Simulation summary

Ba3Sr3Ir3Al2Ga in Cm was studied in HSE06 hybrid DFT, where its N(E) within ~0.4 eV of E$_F$ equals 0.655 states/eV per atom.